SnO2 (tetragonal, P42/mnm) with 3.12% Ta occupancy of the Sn site (8.6×10²⁰ cm⁻³), periodic array of neutral dopants, at the undoped r2SCAN lattice, site symmetry mmm
functional: DFT-r2SCAN
remark: not checked against measurements
interatomic distance from Ta averaged over its first nearest neighbors (1NN): 1.997 Å
shortest Ta nearest-neighbor distance: 1.994 Å
longest Ta nearest-neighbor bond length: 2.004 Å
displacement Δr of Ta relative to the host lattice site: 0.00 Å
average nearest-neighbor distance of the replaced atom in the undoped crystal: 2.064 Å

2H-WSe2:Ta (P63/mmc, [Ta] = 3.2×10²⁰ cm⁻³, 2% of W sites), bulk layered crystal, periodic array of neutral dopants, at the undoped r2SCAN+rVV10 lattice, site symmetry -6m2
functional: r²SCAN+rVV10
remark: not checked against measurements
interatomic distance from Ta averaged over its first nearest neighbors (1NN): 2.566 Å
displacement Δr of Ta relative to the host lattice site: 0.00 Å
average nearest-neighbor distance of the replaced atom in the undoped crystal: 2.533 Å